formula; symmetry; case; functional; remark; work function φ [eV]
(100) CoTi surface; Pnma; d_slab = 5.2 Å; GGA-PBEsol; -; 3.43
(101) WVSi4 surface; P4/mmm; d_slab = 8.8 Å; vdW-DF3-opt1; -; 5.11
(10-10) Co3Nb2Ge surface; P63/mmc; d_slab = 4.2 Å; GGA-PBEsol; -; 4.16
MnNi2Zn; Fm-3m; (110) surface, 4.0 Å film; HISS; doubtful; 3.99
TiZrTaSe6; R3; sheet, 2 layers; rVV10; -; 5.21
Al2In3Ti3; -; (10-10) slab, slab thickness of about 13 Å, indexed in the ordered cell, Al atoms nearest the surface replaced with Ga; GGA-PBEsol; -; 3.93
(110) ZnRhSr surface; Pnma; d_slab = 7.7 Å; r2SCAN+D3(BJ)-ATM; -; 2.87
CuSn2; Pnma; (001) surface, 5.9 Å film; r2SCAN+SOC; -; 4.41